Simulation summary

We ran r2SCAN+rVV10 on F-adsorbed InP(110) (θ = 2.7 F/nm², initially adsorbate-free surface) (1.47 nm² supercell) (remark: a rebuilt layer, which a real surface needn't reach; from a provisional projection) and found that its mean pre-modification ICOHP of the unbroken back bonds to P for a lifted surface In atom that binds 1 added F is -4.55 eV and its mean ICOHP after surface treatment for the intact indium–phosphorus back bonds of a lifted surface In attached to 1 added F is -1.70 eV.